Computed values

Li2In2SiS6 (Cc, No. 9) by r2SCAN shifted to the HSE06 gap => refractive index n (λ → ∞) 2.20, ion-clamped dielectric constant 4.82, n at 589 nm 2.29, double refraction at long wavelengths 0.047, birefringence Δn at 589 nm 0.057, V-number 18
KSnBi (P6_3mc, No. 186) by r2SCAN shifted to the HSE06 gap+SOC => refractive index n (λ → ∞) 4.26, ion-clamped dielectric constant 18.1, n at 589 nm 3.83, double refraction at long wavelengths 0.977, birefringence Δn at 589 nm 1.180, direct optical absorption onset E_onset at 1 μm⁻¹ 0.25 eV